DFT results

* the gas-phase dissociative electron attachment e⁻ + nHexNH2 → NH2CH2CH2CH2CH2⁻ + C2H5, parent molecule: hexylamine: B2GP-PLYP-D3(BJ)//ωB97X-D3(BJ) (remark: not checked against measurements) thermochemical threshold energy at 0 K 3.49 eV
* the gas-phase dissociative ionization e⁻ + Se(NH2)(NEtMe) → Se(NH2)⁺ + NEtMe + 2 e⁻: ωB97M-V//ωB97X-D3(BJ) (remark: not checked against measurements; spin-contaminated) thermochemical threshold energy at 0 K 10.42 eV